Calculated properties

Task: estimate the PET-MAD-S 1.6 (machine-learned potential) result for Hf5CN4 (R-3m, no. 166) (ε_biax = -2.4% in the (0001) plane, all other strains zero).
Answer: strain-induced change in total energy 23.38 meV atom⁻¹ and average in-plane stress (σxx + σyy)/2 (tensile > 0) -13.99 GPa